DFT results

bare Si(100), with buckled dimers (p(2×2)), surface Si atom (bonded to 3 Si, and to N of the adsorbate; 0.2 Å below the adsorbate-free surface's top heavy atom) beside reacted SiH3(NEt2) (split into SiH3 (on Si) and C4H10N (on Si)), coverage 0.85 per nm² / HSE06 ΔSCF on r2SCAN+rVV10 geometries (remark: its lab check passed, but had no case like this; other products may be lower) / BE(Si 2p3/2) relative to E_vac of the surface prior to adsorption (single-line experimental calibration) 104.92 eV / binding energy offset of the silicon 2p3/2 photoemission peak from the substrate's own peak 0.62 eV